crystal & system & method & remark & result \\
\hline
Ti on Si's site with added H near the interface of Si4O5N2 on Si(001) & 3.1 Å into the Si from interface 1 & HSE06 & one site in one model; the passivant doesn't stay bonded at the defect; includes a wider rearrangement of the stack; not checked against measurements & hydrogen binding energy referenced to the free atom for a Fermi level at the silicon valence band edge (positive when bound) 2.27 eV \\
N replacing one Si atom near the interface of the Si$_3$N$_4$/Si(001) stack after H addition & located in Si, interface 1 at a distance of 4.3 Å & HISS & one site in one model; not checked against measurements & energy required to remove the H atom to a free neutral atom at fixed defect charge +1 2.04 eV; hydrogen binding energy referenced to the free atom for a Fermi level at the silicon valence band edge (positive when bound) 2.58 eV \\
an O vacancy with added H near the interface of amorphous HfO2 on amorphous Al2O3 & 0.9 Å into the amorphous HfO2 from interface 1 & HISS & one site in one model; not checked against measurements & energy required to remove the H atom to a free neutral atom at fixed defect charge 0 2.27 eV \\
C_O+H near the a-SiO$_2$/a-InGaZnO$_4$ interface (model 2) & depth in a-InGaZnO$_4$ = 6.6 Å, relative to interface 1 & HISS & one site in one model; not checked against measurements & energy required to remove the H atom to a free neutral atom at fixed defect charge -1 3.79 eV; energy released on binding a free H atom, with the Fermi level at the conduction-band minimum of amorphous InGaZnO$_4$ 2.96 eV \\
H-containing Ti_Si complex near the interface of HfO$_2$/SiO$_2$ on Si$_{0.75}$Ge$_{0.25}$(001) coherently strained to Si & interface 1 (upper (001) face of Si$_{0.75}$Ge$_{0.25}$ under SiO$_2$), 3.2 Å into Si$_{0.75}$Ge$_{0.25}$ & r2SCAN & one site in one model; the passivant doesn't stay bonded at the defect; includes a wider rearrangement of the stack; not checked against measurements & energy required to remove the H atom to a free neutral atom at fixed defect charge 0 2.13 eV; hydrogen binding energy referenced to the free atom (Fermi energy at the Si$_{0.75}$Ge$_{0.25}$ valence-band maximum, positive if favourable) 2.33 eV \\
O-deficient site (V_O) with added H close to the a-HfO$_2$/a-In$_2$O$_3$ interface & depth in a-HfO$_2$ = 0.0 Å, relative to interface 1 & HISS & one site in one model; the defect moves or rebonds away from this site; a lower structure may be missing; the passivant doesn't stay bonded at the defect; its depth differs with its charge; not checked against measurements & binding energy E$_b$ referenced to an isolated H atom, positive for a bound state, for the Fermi level at the valence band maximum of amorphous In$_2$O$_3$ 5.72 eV; dissociation energy for release of a free H atom, E$_F$ at midgap of a-In$_2$O$_3$ 4.24 eV; energy released on binding a free H atom, with the Fermi level at the conduction-band minimum of amorphous In$_2$O$_3$ 2.76 eV \\
an N vacancy with added H near the interface of Al2O3 on GaN(0001) & 0.9 Å into the GaN from interface 2, the N face, (000-1), of GaN against Al2O3 & HSE06 & one site in one model; the passivant doesn't stay bonded at the defect; an unsure charge correction; not checked against measurements & energy required to remove the H atom to a free neutral atom at fixed defect charge +2 3.59 eV \\
C on Si's site with added H near the interface of SiO2 on the polar faces of 4H-SiC & 6.4 Å into the 4H-SiC from interface 2, the C face, (000-1), of 4H-SiC against SiO2 & HISS & one site in one model; the passivant doesn't stay bonded at the defect; not checked against measurements & energy required to remove the H atom to a free neutral atom at fixed defect charge 0 1.72 eV; BE vs. free H atom (E$_F$ at 4H-SiC VB edge, positive = bound) 3.43 eV; energy released on binding a free H atom with the Fermi level in the middle of the 4H-SiC band gap 1.72 eV \\
Ge on Ga's site with added H near the interface of Al2O3 on cation-terminated In0.5Ga0.5As(001) & 3.6 Å deep in In$_{0.5}$Ga$_{0.5}$As, from interface 1 at its cation-terminated top (001) face bordering Al$_2$O$_3$ & r2SCAN & one site in one model; not checked against measurements & energy required to remove the H atom to a free neutral atom at fixed defect charge +1 1.05 eV \\
N on O's site with added H near the interface of amorphous Al2O3 on β-Ga2O3(-201) & 3.3 Å into the β-Ga2O3 from interface 1 & HISS & one site in one model; the passivant doesn't stay bonded at the defect; not checked against measurements & energy required to remove the H atom to a free neutral atom at fixed defect charge +3 4.07 eV; energy required to remove the H atom to a free neutral atom at fixed defect charge +1 4.31 eV \\
H added to a threefold-coordinated C atom (bonded to three Si) near the 4H-SiC(0001)–Al$_2$O$_3$ interface & at a depth of 1.0 Å in 4H-SiC, measured from interface 2 between its C face (000$\bar{1}$) and Al$_2$O$_3$ & HISS & one site in one model; a lower structure may be missing; a lower state of another sort isn't counted; the same calculation in HSE06 missed its lab check & energy required to remove the H atom to a free neutral atom at fixed defect charge 0 4.30 eV; BE vs. free H atom (E$_F$ at 4H-SiC VB edge, positive = bound) 4.30 eV; energy released on binding a free H atom with the Fermi level in the middle of the 4H-SiC band gap 4.28 eV; binding energy relative to an isolated H atom with the Fermi level at the conduction band minimum of 4H-SiC (positive = bound) 2.45 eV \\
C on Ga's site with added H near the interface of Si3N4 on the polar faces of GaN & distance from interface 1 5.7 Å, within GaN, (0001) Ga-face in contact with Si$_3$N$_4$ & HSE06 & one site in one model; not checked against measurements & energy required to remove the H atom to a free neutral atom at fixed defect charge 0 3.48 eV; energy gain on capture of a neutral H atom from vacuum (Fermi level at the GaN conduction-band minimum, positive if exothermic) 3.48 eV \\
N on Si's site with added H near the interface of nitrided SiO2 on Si(001) & located in Si, interface 1 at a distance of 7.6 Å & HSE06 & one site in one model; the passivant doesn't stay bonded at the defect; not checked against measurements & energy required to remove the H atom to a free neutral atom at fixed defect charge 0 2.94 eV; hydrogen binding energy referenced to the free atom for a Fermi level at the silicon valence band edge (positive when bound) 2.56 eV; E$_b$ vs. free H atom (E$_F$ at Si midgap, positive if bound) 2.94 eV; binding energy relative to an isolated H atom with the Fermi level at the Si conduction band minimum (positive = bound) 2.71 eV \\
H-decorated V_Si near the HfO$_2$/Si(001) interface & depth 3.1 Å in the Si, upper (001) face against HfO$_2$, interface 1 & HISS & one site in one model; includes a wider rearrangement of the stack; the carrier is trapped on other atoms nearby; the passivant doesn't stay bonded at the defect; the defect moves or rebonds away from this site; its depth differs with its charge; not checked against measurements & energy required to remove the H atom to a free neutral atom at fixed defect charge +1 2.77 eV \\
Sn on Ga's site with added H near the interface of amorphous HfO2 on amorphous InGa3Zn2O8 & 1.2 Å into the amorphous InGa3Zn2O8 from interface 1 & HSE06 & one site in one model; includes a wider rearrangement of the stack; its depth differs with its charge; not checked against measurements & energy required to remove the H atom to a free neutral atom at fixed defect charge 0 3.12 eV \\
H-decorated V_O near the interface between the (100) face of orthorhombic Hf$_{0.5}$Zr$_{0.5}$O$_2$ and amorphous Al$_2$O$_3$ & depth in a-Al$_2$O$_3$ = 0.0 Å, relative to interface 1 & HSE06 & one site in one model; a lower structure may be missing; the passivant doesn't stay bonded at the defect; its depth differs with its charge; not checked against measurements & energy required to remove the H atom to a free neutral atom at fixed defect charge +2 1.20 eV; binding energy (positive if bound) relative to a free H atom (Fermi level at the VBM of orthorhombic Hf0.5Zr0.5O2) 5.85 eV; binding energy (positive if bound) relative to a free H atom (Fermi level at mid-gap of orthorhombic Hf0.5Zr0.5O2) 3.06 eV \\